DFT results

formula, symmetry, method, volume [Å³ per atom]
HfTeS, P-3m1, r2SCAN, 27.6